CCSD(T)//ωB97X-D3(BJ) gives the gas-phase dissociative ionization e⁻ + TaO → Ta⁺ + O + 2 e⁻ (remark: not checked against measurements; a large triples correction; an atom's spin-orbit lowering may be too small) a thermochemical threshold at 0 K of 15.62 eV.

r2SCAN+rVV10 predicts that a surface W atom (bonded to H and 10 W; level with the adsorbate-free surface's top heavy atom; one of 2 alike) beside reacted HCl (split into Cl (on W) and H (on W)) on bare W(110) (coverage 0.88 per nm²) (remark: other products may be lower) has a length of the W–H bond of 1.92 Å, a lower end of the W–W bond-length range of 2.66 Å and a length of the longest tungsten–tungsten bond of 3.18 Å.